DFT results

According to transition-state theory on r²SCAN+rVV10 (no better than guessing on published processes), the initial uptake of MoCl5 with no inhibitor on clean Cu(111) surface versus an a-SiO₂ surface with 4.1 OH groups per nm² (at 10 Pa precursor) (remark: this method missed its lab check on sticking probabilities; first steps on ideal surfaces, not a film's selectivity; one patch of a glass that a learned potential made; the slab has a lower form; this approach missed its lab check on selectivity; uptake on Cu(111) may be too high; uptake on SiO2 may be too low) has a base-10 logarithm of the uptake rate on Cu(111) relative to SiO₂ at 250 °C of 1.0, a base-10 logarithm of the uptake rate on Cu(111) relative to SiO₂ at 400 °C of 1.8 and a base-10 logarithm of the uptake rate on Cu(111) relative to SiO₂ at 550 °C of 2.2.